DFT results

[vdW-DF-cx] FeCoNi (Pnma): density of states within about 0.4 eV of the Fermi energy = 1.347 states/eV per atom, spin polarisation near the Fermi level = -23.03 %, largest local spin magnetic moment μ_spin = 2.434 μ_B
[GGA-PBEsol] Mn3Co2PtNi2 intermetallic (Fmmm, no. 69) (remark: doubtful): longitudinal acoustic velocity (polycrystalline average) = 5.931 km s⁻¹, polycrystalline transverse sound velocity = 3.400 km s⁻¹, θD from the mean sound velocity = 499.5 K
[BEEF-vdW] C18H12Br4 (P-1), at 8 GPa: mean atomic volume = 9.8 Å3/atom
[BLYP] platinum palladium nickel silicide Pt2PdNiSi4 (Pm, no. 6): density of states within about 0.2 eV of the Fermi energy = 0.316 states/eV per atom
[r2SCAN+rVV10] BaCa3Rh6Cu2 intermetallic (R3m, no. 160): density of states within about 0.4 eV of the Fermi energy = 0.821 states/eV per atom
[rigid-ion Morse (force field)] zirconium titanate (Pmmm, no. 47): mean atomic volume = 11.8 Å3/atom
[PET-OMAD-S (machine-learned potential)] Sn5Se5S (Cm, no. 8): E_form = -0.42 eV per atom
[GGA-PBEsol] YCuSTe (R-3m, no. 166): mean atomic volume = 22.8 Å3/atom